Simulation summary

| Formula | Symmetry | Method | Result |
|---|---|---|---|
| AuCu2Pt8 | C2/m | r²SCAN | interband contribution to ε_2 at 3 eV 11; interband contribution to ε_2 at 5 eV 4.8 |
| Ag3Sc2Y | P4/mmm | r²SCAN | interband contribution to ε_2 at 3 eV 6.9; interband contribution to ε_2 at 5 eV 5.4 |
| GaCoSr | P4/nmm | r2SCAN+rVV10 | interband contribution to ε_2 at 0.5 eV 40; interband contribution to ε_2 at 0.75 eV 45; interband contribution to ε_2 at 1 eV 24; interband contribution to ε_2 at 1.25 eV 20; interband contribution to ε_2 at 1.5 eV 18; interband contribution to ε_2 at 2 eV 14 |
| Pd4La3Ge2 | C2/m | r²SCAN | interband contribution to ε_2 at 0.5 eV 71; interband contribution to ε_2 at 0.75 eV 45; interband contribution to ε_2 at 1 eV 28; interband contribution to ε_2 at 1.25 eV 26; interband contribution to ε_2 at 1.5 eV 25; interband contribution to ε_2 at 2 eV 12 |
| BiPtSr2N | P4/mmm | r2SCAN+rVV10 | interband contribution to ε_2 at 0.5 eV 3.8; interband contribution to ε_2 at 0.75 eV 5.2; interband contribution to ε_2 at 1 eV 4.5; interband contribution to ε_2 at 1.25 eV 5.3; interband contribution to ε_2 at 1.5 eV 4.1; interband contribution to ε_2 at 2 eV 4.9 |
| SnPd7Te2 | I4/mmm | r²SCAN | interband contribution to ε_2 at 3 eV 8.8; interband contribution to ε_2 at 5 eV 5.7 |
| Sn4AuPt3Ba2 | P-4m2 | r²SCAN | interband contribution to ε_2 at 0.5 eV 47; interband contribution to ε_2 at 0.75 eV 44; interband contribution to ε_2 at 1 eV 32; interband contribution to ε_2 at 1.25 eV 25; interband contribution to ε_2 at 1.5 eV 24; interband contribution to ε_2 at 2 eV 15 |
| Bi4Pd8Se | Pmm2 | r²SCAN | interband contribution to ε_2 at 3 eV 12; interband contribution to ε_2 at 5 eV 6.9 |
| C15 Laves phase Ru2Gd | Fd-3m | r²SCAN | interband contribution to ε_2 at 3 eV 13; interband contribution to ε_2 at 5 eV 9.0 |
| GaPt3Y4 | Pmm2 | r²SCAN | interband contribution to ε_2 at 3 eV 11; interband contribution to ε_2 at 5 eV 8.5 |
| Ir2RuW3 | P4/mmm | r²SCAN | interband contribution to ε_2 at 3 eV 23; interband contribution to ε_2 at 5 eV 15 |
| Sn4Zn3AgCa2 | P-4m2 | r²SCAN | interband contribution to ε_2 at 3 eV 21; interband contribution to ε_2 at 5 eV 5.1 |